{"formula": "ilmenite cadmium metastannate", "sg": "No. 148", "case": "(0001) surface", "xc": "HSE06, as a correction to r2SCAN+rVV10", "IP_HSE06 [eV]": 7.14, "HSE06 electron affinity of the most stable surface [eV]": 4.31}
{"formula": "zirconium molybdate (ZrMo2O8)", "sg": "No. 15", "case": "(001) surface", "xc": "HSE06, as a correction to r2SCAN+rVV10", "remark": "about 0.8 eV more on a face of like energy", "IP_HSE06 [eV]": 9.17, "HSE06 electron affinity [eV]": 4.79}
{"formula": "GaZnAsS", "sg": "No. 160", "case": "(11-20) surface, against: ZnS", "xc": "HSE06, as a correction to r2SCAN+rVV10", "IP_HSE06 [eV]": 5.51, "HSE06 electron affinity [eV]": 3.47}
{"formula": "PTO (PbTiO3)", "sg": "No. 55", "case": "(001) surface, against: GaAs", "xc": "HSE06, as a correction to r2SCAN", "remark": "from the mean of two faces 1.1 eV apart; the crystal distorts in a learned potential", "IP_HSE06 [eV]": 5.58, "HSE06 electron affinity [eV]": 2.88, "observed": "PbTiO3 (P4mm): ionisation energy 6.9 eV (valence band maximum relative to vacuum)"}
{"formula": "ZnInAsSe", "sg": "R3m", "case": "(11-20) surface", "xc": "HSE06, as a correction to r2SCAN+rVV10", "IP_HSE06 [eV]": 5.30, "HSE06 electron affinity of the most stable surface [eV]": 4.20}
{"formula": "FeSbSe", "sg": "No. 14", "case": "(010) surface", "xc": "HSE06, as a correction to r2SCAN+rVV10", "IP_HSE06 [eV]": 5.31, "HSE06 electron affinity [eV]": 4.13}
{"formula": "Te2SeO7", "sg": "No. 31", "case": "(010) surface", "xc": "HSE06, as a correction to r2SCAN+rVV10", "IP_HSE06 [eV]": 8.96, "HSE06 electron affinity of the most stable surface [eV]": 4.36}
{"formula": "lithium arsenate (Li3AsO4)", "sg": "No. 31", "case": "(010) surface, atoms: as cut", "xc": "HSE06, as a correction to r2SCAN+rVV10", "IP_HSE06 [eV]": 7.25, "HSE06 electron affinity [eV]": 0.70}
{"formula": "Hg2MgSe3", "sg": "No. 9", "case": "(010) surface", "xc": "HSE06, as a correction to r2SCAN+rVV10", "IP_HSE06 [eV]": 6.20, "HSE06 electron affinity of the most stable surface [eV]": 5.15}
{"formula": "calcium orthostannate (Ca2SnO4)", "sg": "No. 55", "case": "(111) surface", "xc": "HSE06, as a correction to r2SCAN+rVV10", "IP_HSE06 [eV]": 6.20, "HSE06 electron affinity [eV]": 1.66}
{"formula": "ordered AlSb0.125As0.875", "sg": "No. 216", "case": "(110) surface", "xc": "HSE06, as a correction to r2SCAN", "IP_HSE06 [eV]": 5.57, "HSE06 electron affinity [eV]": 3.91}
{"formula": "CdGaSbS", "sg": "Pca21", "case": "(010) surface", "xc": "HSE06, as a correction to r2SCAN+rVV10", "IP_HSE06 [eV]": 5.19, "HSE06 electron affinity of the most stable surface [eV]": 3.79}